{"compound": "lutetium molybdate", "space_group": "Pbcn", "system": "substitutional Nb on the Mo site, 8d site (0.14, 0.39, 0.38)", "method": "r2SCAN with HSE06 band edges", "number of unpaired electrons per defect of charge +2": 1, "number of unpaired electrons per defect of charge +1": 0.00, "number of unpaired electrons per defect of charge 0": 1, "number of unpaired electrons per defect of charge -1": 0.00}
{"compound": "K4Er3ScO8", "space_group": "R-3m", "system": "K-on-Er antisite defect, in the growth limit that most favours this defect", "method": "r2SCAN with HSE06 band edges", "remark": "further charges may be stable", "formation energy at the VBM for charge state -1 [eV]": 3.71, "formation energy at the VBM for charge state -2 [eV]": 5.43}
{"compound": "monoclinic HfO2", "space_group": "P21/c", "system": "N on O's site next to Sn on Hf's site", "method": "HSE06", "remark": "some electrons of N_O–Sn_Hf(-3) may be the host's own", "binding energy (> 0 is attractive) for N_O¹⁻ + Sn_Hf²⁻ ⇌ (N_O–Sn_Hf)³⁻ [eV]": -0.68}
{"compound": "chalcopyrite AgInS2", "space_group": "I-42d", "system": "N on S's site, in the growth that favours it most", "method": "r2SCAN with HSE06 band edges", "defect formation energy with EF halfway between the VBM and CBM [eV]": 3.52}
{"compound": "Ba4Ti3O10", "space_group": "Fmm2", "system": "substitutional C on the O site, 8d site (0.24, 0, 0.27)", "method": "r2SCAN with HSE06 band edges", "remark": "further charges may be stable", "number of unpaired electrons per defect of charge +4": 0.00, "number of unpaired electrons per defect of charge 0": 2, "number of unpaired electrons per defect of charge -1": 1, "number of unpaired electrons per defect of charge -2": 0.00}
{"compound": "NiCo4VS8", "space_group": "R3m", "system": "neutral S vacancy, Wyckoff position 9b (0.18, 0.82, 0.2), in the S-rich limit", "method": "r2SCAN", "formation energy before geometry optimization [eV]": 3.03, "variation of the total magnetic moment [Bohr magnetons]": 0.0}
{"compound": "Mg3Ta2O8", "space_group": "C2/c", "system": "(010) slab, 2 Mg termination above 2 O, from the bulk band edges", "method": "r2SCAN", "IP [eV]": 7.21}
{"compound": "beta-Si3N4", "space_group": "P63/m", "system": "N vacancy", "method": "HSE06", "total magnetic moment in charge state +3 [Bohr magnetons]": 0, "total magnetic moment in charge state +1 [Bohr magnetons]": 0, "total magnetic moment in charge state 0 [Bohr magnetons]": 1, "total magnetic moment in charge state -1 [Bohr magnetons]": 0, "total magnetic moment in charge state -2 [Bohr magnetons]": 1, "total magnetic moment in charge state -3 [Bohr magnetons]": 0}
{"compound": "CaC2-type ytterbium dicarbide", "system": "(001) slab, C termination above Yb", "method": "r2SCAN", "electron work function [eV]": 4.39}
{"compound": "SbF5", "space_group": "C2/c", "system": "(510) surface, ending in F (out of 5 F) over 2 F (out of 5 F), 3 F (out of 5 F), 2 Sb, 4 F (out of 5 F) and 5 F, from the bulk band edges", "method": "HSE06", "EA [eV]": 5.91}
{"compound": "Y5Al", "space_group": "P4/mmm", "system": "(101) slab, YAl termination above Y", "method": "r2SCAN", "electron work function [eV]": 3.41}
{"compound": "Ba2Zr7O16", "space_group": "R-3", "system": "Zr self-interstitial", "method": "r2SCAN with HSE06 band edges", "remark": "further charges may be stable", "no-phonon line energy for hole trapping by the defect in charge state +3 [eV]": 3.71, "Franck–Condon shift for hole capture at charge +3 [eV]": 0.93, "avg. phonon energy (h⁺ capture at q = +3) [meV]": 72, "lower-bound Huang-Rhys factor for capture of a hole by the defect with charge +3": 12.9, "classical barrier height Eb for nonradiative h⁺ capture at q = +3 [eV]": 2.08, "luminescence peak if a centre of charge +3 captures a hole radiatively [eV]": 2.78}
{"compound": "RhGe", "space_group": "Pnma", "system": "(101) surface, ending in Ge over Ge and 2 Rh", "method": "r2SCAN", "direction-averaged surface stress (tensile positive) [N/m]": 2.1}
{"compound": "ScNi5", "space_group": "P6/mmm", "system": "pair of Ni_Sc and Sc_Ni antisite defects, charge: 0", "method": "r2SCAN", "site-exchange energy for two neighboring atoms [eV]": 2.18}
{"compound": "Nb0.75Au0.25", "space_group": "Im-3m", "system": "random alloy", "method": "r2SCAN", "formation enthalpy [eV atom⁻¹]": -0.05}
{"compound": "YNiC2", "space_group": "Amm2", "system": "(011) slab, Y termination above C", "method": "r2SCAN", "electron work function [eV]": 2.88}